Simulation summary

When Si: the Si(001) surface with 1 F, 1 Si and 1 H added, structure 95e1cc is calculated with PBEsol, the energy from the start is 0.22 eV.